Calculated properties

Calculations on a neutral Sc monovacancy (site 1 of 3) in orthorhombic Sc$_5$Sb$_4$Bi in Immm (30-atom host supercell) with r²SCAN yield an electronic DOS in a window of about ±0.4 eV centered on the Fermi energy of 0.308 states/eV per atom.
With r²SCAN, we obtain for Si on the C site in hexagonal Zr$_3$C$_2$S in P6$_3$/mmc (on 1 of 16 sublattice sites) a unit-cell edge length a of 3.439 angstrom, a c-axis lattice parameter of 17.61 angstrom, a mean distance between the dopant and its 6 nearest neighbours of 2.507 angstrom and a relative change in volume per atom of 1.993 %.
Calculations on MgHgSn2As4 in I-4 with MN15 yield a calculated maximum gap around the Fermi energy of 1.323 eV and a calculated ε(lowest unoccupied) − ε(highest occupied) of 1.323 eV.
Calculations on Au on the Pt site in tetragonal RuPtAl$_2$ in P4/mmm (on 1 of 8 sublattice sites) with HSE06 yield an electronic DOS in a window of about ±0.4 eV centered on the Fermi energy of 0.125 states/eV per atom.
With r2SCAN+rVV10, we obtain for Sn on the Bi site in a sheet of MgBi$_2$Te$_4$ (on 1 of 8 sublattice sites) (remark: doubtful: it includes the strain energy of another functional's geometry) a substitution energy E$_{sub}$ of 0.3 eV.
With r²SCAN, we obtain for rhombohedral Ca$_4$RuO$_6$ in R$\bar{3}$c a unit-cell edge length a of 9.377 angstrom, a c-axis lattice parameter of 11.09 angstrom, a crystal density of 4.215 g cm⁻³, a ⟨d$_{NN}$⟩ of 2.148 angstrom and an average distance from Ca to its 6 nearest neighbors of 2.418 angstrom.
Calculations on Te on the Se site (site 1 of 2) in orthorhombic ordered CdS$_{0.25}$Se$_{0.75}$ in Pmn2$_1$ (on 1 of 12 sublattice sites) with r²SCAN yield a unit-cell edge length a of 8.624 angstrom, a cell parameter along the b axis of 7.469 angstrom, a c-axis lattice parameter of 7.032 angstrom, a mean distance between the dopant and its 4 nearest neighbours of 2.806 angstrom and a relative change in volume per atom of 1.278 %.
Calculations on Pt on the Ag site (site 6 of 6) in trigonal Ag$_2$Cu in P3m1 (on 1 of 24 sublattice sites) with PBEsol yield an electronic DOS in a window of about ±0.4 eV centered on the Fermi energy of 0.276 states/eV per atom.
Calculations on the (11-20) surface of Na2LiCoH6 in P-3m1 (5.0 Å film) with PBEsol+DMFT yield a long-time d-shell moment in the paramagnet (maximum over sites) of 0.024 Bohr magnetons and a largest unscreened (instantaneous) d-shell local moment of 1.169 Bohr magnetons.
Calculations on Co on the Ni site (site 2 of 3) in tetragonal Ni$_8$In$_2$Bi in P4/mmm (on 1 of 32 sublattice sites) with MACE-MPA-0 (machine-learned potential) yield a substitution energy E$_{sub}$ of 0.5 eV.
Calculations on Se on the N site (next to 2 Hf, 2 Nb and 2 Ti) in orthorhombic HfTi$_2$NbN$_4$ in Cmmm (on 1 of 16 sublattice sites) with HSE06 yield an electronic DOS in a window of about ±0.4 eV centered on the Fermi energy of 0.250 states/eV per atom.
Calculations on Ti4N2AsSb in P-6m2 with LDA (VWN) yield an electronic DOS in a window of about ±0.4 eV centered on the Fermi energy of 0.527 states/eV per atom.
Calculations on the (11-20) surface of Ir3RhCo4 in R3m (5.3 Å film) with PBEsol+DMFT yield a long-time d-shell moment in the paramagnet (maximum over sites) of 1.368 Bohr magnetons, a largest unscreened (instantaneous) d-shell local moment of 1.804 Bohr magnetons and a ratio of the quasiparticle effective mass to the band mass of 2.673.
Calculations on SiGe in Pmma with GFN1-xTB (tight binding) yield a calculated ε(lowest unoccupied) − ε(highest occupied) of 0.109 eV.
Calculations on the (110) surface of RuPt2Ni2Al5 in P4mm (4.2 Å film) with PBEsol yield an electronic DOS in a window of about ±0.2 eV centered on the Fermi energy of 0.556 states/eV per atom.
With r2SCAN-L, we obtain for Sr3Al2SnO9 in P-3m1 an electronic DOS in a window of about ±0.4 eV centered on the Fermi energy of 0.585 states/eV per atom.